First-principles data

According to DFT-r2SCAN, Sb(Bi) in LaSc2BiO6 [Pmm2, #25] (1 out of 4) has a substitution energy of -0.21 eV.

According to DFT-HSE06, a neutral Ru-on-Al antisite in RuRhAlSi [F-43m] (32-atom cell, from the pure elements) (remark: doubtful: it includes the strain energy of another functional's geometry) has a defect formation energy of 3.54 eV.

According to DFT-r2SCAN, a (010) slab of LiVTiSe4 [Cm, #8] (3.5 Å slab) has a largest spin moment on one atom of 1.456 μB.

According to DFT-PBEsol, a (001) film of RuInO4 (about 8 Å thick (on the ordered crystal's own axes), with S for the outermost O) has a density of states within about 0.2 eV of the Fermi level of 0.509 states/eV per atom and a spin polarisation near the Fermi level of -4.47 %.

At the DFT-r2SCAN level, KAg3CdC6N6 [P312, #149] shows a computed widest gap near the Fermi level of 2.612 eV and a computed gap between filled and empty levels of 2.612 eV.

According to r2SCAN+D3(BJ), F substituting for O (site 4 of 6) in VO3 [C2/m] (1 in 24) (remark: doubtful: it includes the strain energy of another functional's geometry) has a substitution energy of -0.61 eV.

According to PBEsol+DMFT, MnFeIrAl [R3m] has a largest lasting moment of a d shell in the paramagnet of 3.046 μB and a largest instantaneous moment of a d shell of 3.317 μB.

At the PET-OMat-S (machine-learned potential) level, Na5Li3 [Im-3m] shows a shear modulus (Hill average) of 3.44 GPa, a Young's modulus (Hill average) of 9.18 GPa, an elastic constant C11 of 10.47 GPa, an elastic constant C12 of 8.55 GPa, an elastic constant C44 of 7.48 GPa and a highest zone-centre vibration of the computed cell of 196.4 cm⁻¹.

According to DFT (LDA), a (11-20) slab of Mg2Cd3STe4 [R3m, #160] (8.9 Å slab) has an electron affinity of 4.03 eV.

According to DFT-HSE06, a (11-20) slab of Ga4NP2Sb [P3m1, #156] (5.7 Å slab) has an ionization energy of 5.39 eV.

At the MACE-MPA-0 (machine-learned potential) level, a (100) slab of Pd7Cu5 [C2/m, #12] (10.8 Å slab) shows a surface energy of 1.49 J/m2.

According to DFT-HSE06, Hg(Cu) in AgCu2PS4 [I-42m, #121] (1 out of 8) (remark: doubtful: it includes the strain energy of another functional's geometry) has a substitution energy of 2.40 eV.

According to rev-vdW-DF2, neutral V(Ta) (site 1 of 4) in Ta4MoSe10 [Cm, #8] (supercell of 45 atoms) has a density of states within about 0.4 eV of the Fermi level of 0.540 states/eV per atom.

At the r2SCAN+D3(BJ) level, an ultrathin sheet of Nb3WSe8 [Cm, #8] (2 layers thick) shows a mean distance to the nearest neighbour of 2.567 Å, a height between the outermost atoms of 9.768 Å and a mean spacing of the layers of 6.411 Å.

At the DFT-HSE06 level, a (10-10) slab of NaSrBi [P-62m, #189] (14.4 Å slab) shows an ionization energy of 3.18 eV.

At the DFT-PBEsol level, ZrTiTa3Si4 [P21, #4] shows a density of states within about 0.4 eV of the Fermi level of 0.397 states/eV per atom and an energy of mixing from Ti2Ta3Si4 and Zr2Ta3Si4 in the P21/c structure of 5.165 meV/atom.

At the DFT-r2SCAN level, Si(N) in Li7AuN2 [Cmmm, #65] (1 out of 12) (remark: doubtful: a label or description may not fit the structure that was computed) shows a mean distance from the doped site to its 7 nearest neighbours of 2.603 Å.

Experiment gives Mg0.5Zn0.5O (alloy) a band gap of 4.5 eV (film). According to DFT-r2SCAN, MgZnO2 [P3m1] has a computed widest gap near the Fermi level of 2.312 eV and a computed gap between filled and empty levels of 2.312 eV.

At the DFT (LDA) level, Nb substituting for Hf (site 3 of 4) in Hf4SSe7 [Pm] (1 in 8) (remark: doubtful) shows a net spin moment of the cell of 0.968 μB and a largest spin moment on one atom of 0.469 μB.

According to DFT-PBEsol, the (110) surface of MgCdTe2 [Pmc21] (7.9 Å film) has a surface energy of 0.28 J/m2.

At the DFT-PBEsol level, a (110) slab of antifluorite lithium sulphide (8.0 Å slab) shows a surface energy of 0.57 J/m2.

At the DFT-PBEsol level, Nb3TiC2Ge2 [P3m1, #156] shows a density of states within about 0.4 eV of the Fermi level of 0.467 states/eV per atom.

According to r2SCAN+D3(BJ)-ATM, neutral Cu(i) in In3GaAl2P6 [Cm, #8] (36-atom cell, chemical potentials of the pure elements) has a defect formation energy of 1.96 eV.

According to DFT-HSE06, In(Mn) in cubic perovskite thallium manganese trichloride [Pm-3m, #221] (1 out of 6) (remark: doubtful: the moment doesn't fit the electron count, so bands are partly filled on this k-mesh) has a computed widest gap near the Fermi level of 1.382 eV, a computed gap between filled and empty levels of 0.000 eV, a net spin moment of the cell of 4.5 μB and a largest spin moment on one atom of 4.536 μB.